First-principles data

surface reaction Ru(acac)3(ads) → Ru(acac)2(ads) + acac(ads) on Ru(10-15) at an initial B coverage of 10.6 nm⁻², 1.69 nm² cell, acac: acetylacetonate by harmonic transition-state theory on rev-vdW-DF2 (remark: this method missed its lab check on clean surfaces' barriers; the surface itself rearranges; the search may have missed a lower arrangement of the layer; DFT didn't follow the whole path; may be too fast, as any rise to the separated fragments isn't counted) => log10 of the reaction probability per collision from the gas (300 °C) 0.0
reaction Mo(CH2CHCH2)Cp(CO)2* → Mo(CH2CHCH2)Cp(CO)* + CO* on Mo(321) precovered with 10.8 H per nm², slab area 1.67 × 10⁻¹⁴ cm² per cell by harmonic transition-state theory on rev-vdW-DF2 (remark: this method missed its lab check on clean surfaces' barriers; the saddle has no imaginary mode on a rigid slab; may be too fast, as any rise to the separated fragments isn't counted) => log10 of the reaction probability per collision from the gas (300 °C, if the layer doesn't block it) 0.0